Simulation summary

Within DFT-r2SCAN, Sc5NbN6 (C2/m) is found to have a total magnetic moment per atom of 0.00 μB/atom.
orthorhombic Au₂O₇Se₂ (Pba2) was studied in r2SCAN+D4, where its total magnetic moment per atom equals 0.00 μB/atom.
Within HSE06+D3, rhombohedral BiSbSe₂Te (R3m) is found to have a total magnetic moment per atom of 0.00 μB/atom.
Within DFT-HSE06, trigonal GeO₄Si (P3₁21) is found to have a total magnetic moment per atom of 0.00 μB/atom.
Within r2SCAN+rVV10, rhombohedral Al₂Ca₂O₆Sr (R-3m) is found to have a total magnetic moment per atom of 0.00 μB/atom.
Within DFT-r2SCAN, orthorhombic Al₂FeNi₅ (Cmmm) is found to have a total magnetic moment per atom of 0.52 μB/atom.
Within DFT-r2SCAN, cubic CTa₃V₃ (Fd-3m) is found to have a total magnetic moment per atom of 0.00 μB/atom.
orthorhombic Al₂₀NiO₄₈Y₁₁ (F222) was studied in DFT-r2SCAN (remark: the magnetic order is undecided), where its total magnetic moment per atom equals 0.04 μB/atom.